DFT results

With r2SCAN+rVV10, we obtain for the reaction O-[C3H9Si]* + LaCp3 → O-La(C5H5)2* + [C3H9Si]C5H5 (LaCp3 = tris(cyclopentadienyl)lanthanum) at a full inhibitor layer of (dimethylamino)trimethylsilane (bound by SiMe3(NMe2) + H* → SiC3H9* + C2H7N; 2.5 per nm²) on amorphous HfO2 surface with an OH density of 6.7 nm⁻² (1.19 nm² cell) (remark: one patch of a glass that a learned potential made) a reacting Si-C distance at the transition state of 2.12 Å, a reacting La-O distance at the transition state of 2.56 Å, a reacting Si-O distance at the transition state of 2.18 Å, a shortest reacting La–C distance at the TS (of 5) of 2.89 Å and a reacting La-C distance at the transition state, longest of 5 of 3.07 Å.